First-principles data

trigonal Rb₃CeNb₂O₈ in P3̄m1, trigonal was studied in r²SCAN+U, where its spontaneous magnetization equals 0.042 T.
Within r²SCAN+rVV10 shifted to the HSE06 gap, Cs2MgGeTe4 in I-42m is found to have a calculated absorption onset relative to the band gap of 0.71 eV, an E_onset (direct absorption, α = 10/μm) of 2.60 eV, a direct optical absorption coefficient α at λ = 589 nm of 0.043 per μm and a theoretical maximum power conversion efficiency of a 0.5 μm thick solar cell from direct absorption of 10.8 %.
Within DFT-r2SCAN, trigonal RbNa₂RhH₆ in P3̄m1, trigonal is found to have an abs(C_Q) for H of 0.071 MHz and a highest nuclear quadrupole resonance frequency of hydrogen of 0.056 MHz.
tetragonal Ca₄LaS₅ in I4/mmm, tetragonal was studied in DFT-r2SCAN, where its average Ca Bader charge equals 1.51 e, its average La Bader charge equals 1.65 e and its average S Bader charge equals -1.54 e.
triclinic C₁₁H₁₄BrNO₂ in P1̄, triclinic was studied in r²SCAN+rVV10, where its N 2p PDOS per atom integrated over occupied states equals 3.8, its VBM-referenced center of mass of the occupied N 2p partial DOS equals -4.95 eV, its Br 4p PDOS per atom integrated over occupied states equals 5.0 and its VBM-referenced center of mass of the occupied Br 4p partial DOS equals -2.03 eV.
cubic Ba₄O₃F in Pm3̄m, cubic was studied in DFT-r2SCAN, where its average Ba Bader charge equals 1.35 e, its average O Bader charge equals -1.50 e and its average F Bader charge equals -0.89 e.
HgSnSe in R3m was studied in r²SCAN+rVV10, where its Hg 5d PDOS per atom integrated over occupied states equals 10, its VBM-referenced center of mass of the occupied Hg 5d partial DOS equals -5.06 eV, its Sn 5s PDOS per atom integrated over occupied states equals 1.8, its VBM-referenced center of mass of the occupied Sn 5s partial DOS equals -5.60 eV, its Sn 5p PDOS per atom integrated over occupied states equals 2.0 and its Se 4p PDOS per atom integrated over occupied states equals 4.4.
Within DFT-r2SCAN, triclinic Ag₂ZrSe₃ in P1, triclinic is found to have a hole mass along an axis tilted 16° from [101] of 0.69 m_0, a hole effective mass m_h* at 17° from the b* axis of 0.99 m_0 and a hole mass along an axis tilted 23° from [101̄] of 2.0 m_0.
monoclinic C₄H₂₀N₄O₆P₂Zn in P2₁/c, monoclinic was studied in DFT-HSE06, where its calculated bandgap energy equals 5.79 eV.
Within r²SCAN+rVV10, triclinic C₂₀H₁₀Cl₂N₂O₂ (dichloroquinacridone) in P1̄, triclinic is found to have a C 2p PDOS per atom integrated over occupied states of 2.6, a VBM-referenced center of mass of the occupied C 2p partial DOS of -5.68 eV, a H 1s PDOS per atom integrated over occupied states of 0.6, a VBM-referenced center of mass of the occupied H 1s partial DOS of -6.96 eV, an O 2p PDOS per atom integrated over occupied states of 4.7 and a VBM-referenced center of mass of the occupied O 2p partial DOS of -3.73 eV.
Within r²SCAN+rVV10, orthorhombic AlPoCl in Pnnm, orthorhombic is found to have a hole density-of-states effective mass of 0.77 m_0, a N_V (300 K) of 1.7e+19 per cm³ and a valence-band separation E_v1 − E_v2 of 0.00 eV.
orthorhombic Sc₅Pt₄Ge₆ in Immm, orthorhombic was studied in DFT-r2SCAN, where its reflectivity (450 nm) equals 49 %, its reflectivity (550 nm) equals 48 %, its reflectivity (633 nm) equals 50 % and its reflectivity (650 nm) equals 50 %.